Simulation summary

According to PBE, Au2Mn [I4/mmm] has a net magnetic moment μ of 1.33 μ_B/atom. In experiments on it, the saturation moment per atom is 1.13 μB (tetragonal, in a saturating field, field-induced ferromagnetic state, fields up to 300 kOe, pulsed-field magnetization).
According to PBEsol, the Ga_Zn defect in ZnN2O6 [Pa-3] (1/4 substitution) has a substitutional energy of 1.35 eV.
At the PBEsol level, the Ag_Ru defect in RuB2 [Pmmn] (1/16 substitution) shows a substitutional energy of 4.55 eV.
At the PBE level, ordered K2Se0.5Te0.5(11-20) surface [R-3m] (8.3 Å thick layer) (remark: doubtful: it includes the strain energy of another functional's geometry) shows a specific surface energy of 0.23 J m⁻².